Simulation summary

BEEF-vdW run on MgAs4 (P2_1/c, monoclinic) (remark: doubtful: the gap is so narrow that the bands may be inverted) finished: hole mass (harmonic mean over directions) = 0.293 m_e
PET-OMat-S (machine-learned potential) run on Cd2AuAg6Zn3 (C2/m, monoclinic) finished: shear modulus (Hill average) = 16.31 GPa, Young's modulus (Hill average) = 45.78 GPa, highest zone-centre vibration of the computed cell = 162.4 cm⁻¹, energy of mixing from AuAg2Zn and CdAg2Zn in the P4/mmm structure = 2.406 meV/atom, Poisson's ratio (Hill average) = 0.403, longitudinal speed of sound in a polycrystal = 3.188 km/s